Computed values

When gaseous Ir(NH2)⁻ (doublet, anion of: amidoiridium) is calculated with PBE0-D3(BJ)//ωB97X-D3(BJ), the Eel(quartet) − Eel(doublet) is 0.22 eV.
When Mo/Cu(111) (single Mo adatom, 0.25 ML N) is calculated with DFT (PBEsol) (remark: the same calculation in r2SCAN+rVV10 missed its lab check on metal adatoms; the adatom is metastable, as it's lower once it enters or rearranges the surface; the added element's arrangement is assumed), the energy of adsorption from the free atom (negative for stable adsorption) is -9.071 eV.
When the gas-phase reaction CH3CH(CH3)NCCHNC(CH3)CH3 → CH3C(CH3)NCHCN + CH3CHCH3 is calculated with r2SCAN+rVV10//PBE0-D3(BJ) (remark: not checked against measurements), the reaction enthalpy ΔrH at T = 298 K is 162.3 kJ mol⁻¹.
When Sr(Hf) substitutional point defect at the 180° domain wall with (100) wall plane in FE orthorhombic Pca2_1 HfO2 (with the tetragonal pattern kept and the polar layers in register, charge -2, defect at (0, 0, 0) of the non-polar parent's cell, one defect per 51 Å² of wall) is calculated with PBEsol on r2SCAN+rVV10 geometries (remark: not checked against measurements; the fixed cell favours places midway through a step; uncorrected for its images' field, which can attract the wall), the defect–domain-wall binding energy (positive = attractive) is 0.162 eV.
When an isolated system of one neutral germanium atom and one neutral rubidium atom (lowest electronic state found, the interaction energy over the bare nuclei's repulsion) is calculated with scalar-relativistic r2SCAN (remark: not checked against measurements), the φ(r = 1.3 Å) is 0.00342, the φ(r = 1.4 Å) is 0.00252, the φ(r = 1.5 Å) is 0.00185, the φ(r = 1.6 Å) is 0.00136, the φ(r = 1.8 Å) is 0.000730 and the φ(r = 2 Å) is 0.000378.
We ran HSE06 on r2SCAN geometries on an O atom (bonded to 3 In and 2 Zn; 3.88 Å from the defect) at interstitial H (charge -1; as a hydroxyl; nearest metals In at 2.5 Å, In at 2.8 Å, In at 2.8 Å, In at 3.1 Å and In at 3.4 Å) in amorphous In-Zn oxide (In:Zn = 2:1) (remark: such values missed their lab check; a learned potential made the glass; metals trap two of the electrons, and in HSE06 such forms are almost never as stable as charge +1; includes a lasting rearrangement of the glass) and found that its C_Q (e²qQ/h) of ¹⁷O is -0.86 MHz.
When the aqueous half-reaction [MoO2F3(OH)]²⁻ + e⁻ ⇌ [MoO2F3(OH)]³⁻ is calculated with r2SCAN-D4/SMD//B3LYP-D4 with 12 explicit outer waters (remark: the method's mean absolute error on like measurements is 0.30 V), the E°_red (vs. SHE) is -0.80 V.
We ran rev-vdW-DF2 on an adlayer of acac on Co/Si-terminated CoSi2(110) (1.62 nm² cell, acac: acetylacetonate) (remark: not checked against measurements; the surface itself rearranges) and found that its integral formation energy per adsorbate at 4.9 nm⁻² coverage, vs. CH4(g), H2O(g) and H2(g) is 5.10 eV.
When thermal ALD of CoAl on Al/Co-terminated CoAl(110) from Co(EtCp)2, then AlH3(N(CH3)3) (doses: 10 Pa for 2 s then 100 Pa for 10 s, with 5 s purges) is calculated with a mean-field microkinetic model on rev-vdW-DF2 (worse than guessing on published processes) (remark: this model missed its lab check; the model has no sink for the precursor's carbon, so any that stays limits growth; the cycles deposit an excess of the co-reactant's metal, with solid C favoured; the co-reactant alone keeps depositing its own metal), the net growth per cycle (GPC) of Al at 200 °C is 83000 atoms/nm², the net growth per cycle (GPC) of Co at 200 °C is 0.00 atoms/nm², the net growth per cycle (GPC) of Al at 300 °C is 2e+06 atoms/nm², the net growth per cycle (GPC) of Co at 300 °C is 0.00 atoms/nm², the net growth per cycle (GPC) of Al at 400 °C is 1.1e+07 atoms/nm² and the net growth per cycle (GPC) of Co at 400 °C is 0.00 atoms/nm².
We ran PBEsol on r2SCAN geometries on vacancy-assisted Co migration in Ta2AlC (P6_3/mmc) (on Al's site, paired with a vacancy of Al) (remark: the same calculation in r2SCAN missed its lab check; a lower path may be missing; diffusion in real samples may be far faster) and found that its activation energy of diffusion with equilibrium vacancies, referenced to bulk Al is 3.80 eV.
We ran HSE06 ΔSCF on r2SCAN+rVV10 geometries on an N atom (bonded to 2 H and N, and to Al of the surface) of intact adsorbed N2H4 on amorphous Al2O3 bearing 7.2 fluorine atoms per square nanometer (coverage 0.90 per nm²) (remark: not checked against measurements; one small patch, and a learned potential made the glass; the surface is metastable, as it has a lower form) and found that its ΔBE(N 1s) vs. N bonded to 2 H and N in N2H4(g) is 2.41 eV.
When an ordered monolayer of the phosphonic acid C18H39O3P (R-PO(OH)2 → RPO3H* + ½ H2, R = octadecyl) on pristine Au(111) (3.43 molecules per nm², 1 per cell) is calculated with optB88-vdW on rev-vdW-DF2 geometries (remark: not checked against measurements; noisy by about 0.05 eV; without the herringbone reconstruction), the substrate work function before coating is 5.46 eV.
We ran HSE06 band edges on the r2SCAN+rVV10 line-up on a wurtzite-phase GaN(0001) film with top and bottom WSi2(110) electrodes shorted together (8 cation planes thick, tetragonal WSi2 strained to fit the film, abrupt single-domain model) (remark: this method missed its lab check; the electrode is strained by up to 6.1%; an electrode reconstructed; in GaN, electron barriers came out too high and hole barriers too low) and found that its Schottky barrier for electrons ΦBn (P away from the contact) is 0.86 eV, its n-type Schottky barrier with polarisation pointing towards the interface is 1.78 eV, its EF − EV at the interface that the polarisation points away from is 2.37 eV and its depth of the valence-band maximum below the electrode Fermi level (P toward the interface) is 1.45 eV.
When an O vacancy with added 2 H near the interface of amorphous Al2O3 on amorphous InGaZnO4 (1.2 Å into the amorphous Al2O3 from interface 1) is calculated with TASK (remark: one site in one model; a metastable level in HSE06; the passivant doesn't stay bonded at the defect; includes a wider rearrangement of the stack; an unsure charge correction; its depth differs with its charge; the same calculation in HSE06 missed its lab check), the (+4/+3) charge transition level above the VBM of amorphous InGaZnO4 is 2.45 eV.
We ran HSE06 on r2SCAN geometries on an H atom (neighbours Ga at 1.55 Å (which has 3 O); nearest O at 2.71 and 2.76 Å) at an O vacancy holding one H (charge 0; as H on metal; the missing O was bonded to 3 Ga; nearest metals Ga at 1.9 Å, Ga at 1.9 Å, Ga at 2.0 Å, Ga at 3.6 Å and Zn at 3.7 Å) in amorphous ternary oxide containing gallium and zinc in a mole ratio of 5 to 1 (remark: a learned potential made the glass; this form is never the stable one in HSE06) and found that its Ns↑ − Ns↓ in the atom's PAW sphere is 0.024 electrons.
When tetragonal (P42/nmc) ZrO2 with In on 12.5% of the cation sites and Nb on 12.5% of the cation sites (stress-free, one quasi-random Zr24In4Nb4O64 cell) is calculated with HSE06 on r2SCAN+rVV10 geometries (remark: not checked against measurements), the HOMO energy relative to the polar Pca2_1 phase, anion-aligned is -0.13 eV and the ΔE_CBM vs polar Pca21 phase (anion alignment) is 0.08 eV.
We ran r2SCAN on HSE06 geometries on Fe on Si's site in α-quartz SiO2 (P3221) (charge +1, spin 3/2, about C2 symmetry, nucleus: Si with 4 O at 1.60 to 1.69 Å, 3.13 Å from the atom with the most spin, mean of 2 alike) (remark: the isotropic part lacks core polarization) and found that its isotropic ²⁹Si hyperfine parameter A_iso is -6.24 MHz and its silicon-29 dipolar hyperfine coupling constant (A∥ − A_iso)/2 is -0.93 MHz.
We ran r2SCAN+rVV10//rev-vdW-DF2 on the elementary step SiClF3* + * → SiF3* + Cl* on TaSi2(10-12) with Si termination (remark: the same calculation in rev-vdW-DF2 missed its lab check) and found that its activation barrier relative to the adsorbed reactant is 0.56 eV and its transition-state energy relative to the gas-phase reactant is 0.25 eV.
We ran ωB97M-V//ωB97X-D3(BJ) on the gas-phase dissociation PO(OMe)⁺ → PO⁺ + OCH3 (remark: not checked against measurements) and found that its energy of dissociation at 0 K is 2.10 eV.
When an isolated system of one neutral lithium atom and one neutral ruthenium atom (lowest electronic state found, head-on collision, by centre-of-mass energy) is calculated with scalar-relativistic CCSD(T) (remark: not checked against measurements), the closest-approach distance at 1 eV is 1.598 Å, the closest-approach distance at 3 eV is 1.429 Å, the closest-approach distance at 10 eV is 1.163 Å, the closest-approach distance at 30 eV is 0.943 Å, the closest-approach distance at 100 eV is 0.700 Å and the closest-approach distance at 300 eV is 0.4982 Å.
When Ir5 cluster adsorbed on clean NiAl(110) is calculated with r2SCAN+rVV10 (remark: this method missed its lab check; reactions weren't searched for, so a lower one may exist), the energy difference E(surface bonds broken) − E(lowest intact form) is -1.14 eV.
When Co(0001)-supported Ru2 cluster (lowest form found, unreacted with the surface) is calculated with r2SCAN+rVV10 (remark: this method missed its lab check), the −E_form per atom of the adsorbed cluster, relative to isolated adatoms (positive = stable) is 0.13 eV, the energy to remove one atom from the cluster as an isolated adatom is 0.27 eV, the excess energy per atom relative to the bulk metal is 1.61 eV and the Eb/n relative to isolated gas-phase atoms (positive = bound) is 5.06 eV.
We ran PBE0-D3(BJ)/SMD//B3LYP-D4 on H3PO4-mediated Si–O bond hydrolysis in SiF3–OSi(OH)3 (SiO2 cluster model) in water (3 further explicit waters, etchant at 1 mol/L, associative path) (remark: this method missed its lab check; no saddle was found, so a constrained structure stands in for it) and found that its G_rel of the 1st TS (forming Si–O bond, 25 °C, zero at separated reactants) is 17.2 kJ mol⁻¹.
When the fcc Cu(111) / D022 Al3Nb(112) junction (listed from the bottom up, matched at 15:3 surface cells, strained by up to 2.1%, each crystal's close-packed rows turned from the last one's by 11°) is calculated with DFT (r2SCAN) (remark: this method missed its lab check; an idealized interface), the work of adhesion of Al3Nb on Cu is 2.85 J/m².
When the aqueous complexation reaction [In(H2O)6]³⁺ + C2F3O2⁻ = [In(C2F3O2)(H2O)5]²⁺ + H2O (ligand, in any protonation state: trifluoroacetate) is calculated with PBE0-D3(BJ)/SMD//B3LYP-D4 with no outer waters (remark: the same calculation in ωB97M-V/SMD missed its lab check; the method's mean absolute error on like measurements is 8.8 log units), the log stability constant (log₁₀ K) at 25 °C is 5.7.
We ran PBEsol on HSE06 geometries on Zn on Si's site next to interstitial F in diamond cubic Si (Fd-3m) (charge 0, spin 1/2, about Cs symmetry, nucleus: F with 1 Si at 1.65 Å and 1 Zn at 2.07 Å, part of the defect, 2.89 Å from the atom with the most spin) and found that its spin-up minus spin-down electron count in the atom's Voronoi cell is 0.013 electrons.
When a C atom (bonded to 3 H and Si; one of 3 alike) of intact adsorbed SiMe3(NMe2) on Ir(111) with a quarter monolayer of O adsorbed at fcc hollows in a (2×2) pattern (coverage 0.98 per nm²) is calculated with r2SCAN on r2SCAN+rVV10 geometries (remark: at best metastable, as a reacted form is lower), the Q_Bader of C (ground state) is -0.80 e, the atoms-in-molecules (AIM) charge on C with the core vacancy present and its charge counted is -1.43 e, the adsorbate Bader electron gain in the core-hole state (overstates charge transfer) is 0.37 and the initial-state C 1s CLS range over like atoms (max − min) is 0.26 eV.
We ran CCSD(T)//PBE0-D3(BJ) on the gas-phase reaction PhEt → cyclo[C(CH2)CHCHCHCHCH] + CH3 (PhEt: ethylbenzene) and found that its reaction enthalpy ΔrH at T = 298 K is 323.3 kJ mol⁻¹.
When Zr_Hf-H_i in m-hafnium(IV) oxide (charge -1, atom: O with 3 Hf at 2.09 to 2.29 Å and 1 Zr at 2.26 Å, 2.2 Å from the defect) is calculated with r2SCAN ΔSCF (remark: such values missed their lab check), the O 1s core-level shift relative to the same site in the perfect crystal is -0.58 eV, the O 1s core-level shift with respect to the site-averaged pristine bulk value is -0.33 eV, the initial-state component of the oxygen 1s XPS chemical shift, referenced to the same crystallographic site in the defect-free host is -0.51 eV and the final-state contribution to the O 1s core-level shift relative to the same site in the perfect crystal is -0.07 eV.
We ran a collision-limit estimate on ωB97M(2)//PBE0-D3(BJ) on the gas-phase reaction Zn(NCO)2 → Zn(NCO) + NCO (remark: not checked against measurements) and found that its upper bound on log10(k∞/s⁻¹) at 200 °C is -29.1, its upper bound on log10(k∞/s⁻¹) at 300 °C is -20.8 and its upper bound on log10(k∞/s⁻¹) at 400 °C is -14.9.
When the reaction TiCp(NH)Cl* → TiCpCl* + NH* on N/Ti-terminated TiN(100) is calculated with RPBE//rev-vdW-DF2, the activation barrier relative to the adsorbed reactant is 2.44 eV.
We ran LAK on r2SCAN geometries on an In atom (bonded to 7 O; to 6 O without the defect; 3.57 Å from the defect) at interstitial H (charge -1; as a hydroxyl; nearest metals Ga at 2.4 Å, In at 2.8 Å, In at 3.0 Å, In at 3.1 Å and In at 3.1 Å) in amorphous indium gallium zinc oxide with an atomic ratio of In:Ga:Zn = 10:1:1 (remark: such values missed their lab check, which had only other elements; a learned potential made the glass; metals trap two of the electrons, and in HSE06 such forms are almost never as stable as charge +1; includes a lasting rearrangement of the glass; the sign means little, as η is near 1) and found that its ¹¹⁵In nuclear quadrupole coupling constant (C_Q) is 151 MHz.